Simulation summary

When an O vacancy near the interface between amorphous Al2O3 and bixbyite In2O3(001), Al2O3 on top (interface 1, depth 0.1 Å into a-Al2O3, CN(Al) = 2, CN(In) = 2) is calculated with TASK (remark: one site in one model; a metastable level in HSE06; includes a wider rearrangement of the stack; not converged with the cell's size; the same calculation in HSE06 missed its lab check), the +1/0 ionization level above the VBM of bixbyite In2O3 is 2.15 eV.